Crystal  System  Functional  Remark  ⟨σ_ion v⟩ for Maxwellian electrons at kT_e = 2 eV [m³/s]  ⟨σ_ion v⟩ for Maxwellian electrons at kT_e = 3 eV [m³/s]  ⟨σ_ion v⟩ for Maxwellian electrons at kT_e = 5 eV [m³/s]  ⟨σ_ion v⟩ for Maxwellian electrons at kT_e = 10 eV [m³/s]
gaseous InMe2(CF3)  name: dimethyl(trifluoromethyl)indium  binary-encounter-Bethe (BEB) theory on G0W0 levels//ωB97X-D3(BJ)  not checked against measurements  2.3e-16  2.1e-15  1.5e-14  8.9e-14